WC-type TaC (P-6m2) was studied in GGA-PBEsol, where its density of states N(E) averaged over approximately E_F ± 0.2 eV equals 0.806 states/eV per atom, its average Fermi velocity equals 3.764 10⁵ m/s, its modulus of rigidity (Hill average) equals 146.1 GPa, its polycrystalline Young's modulus (Hill) equals 378.9 GPa, its C11 equals 536.0 GPa and its C12 equals 183.1 GPa. In the lab, TaC (B1, Fm-3m) shows a shear modulus of 220 GPa (300 K). In the lab, TaC (Fm-3m) shows a Young's modulus of 560 GPa.
cubic Se (Pm-3m, no. 221) was studied in r²SCAN+D3(BJ), where its density of states N(E) averaged over approximately E_F ± 0.2 eV equals 0.463 states/eV per atom and its average Fermi velocity equals 16.58 10⁵ m/s.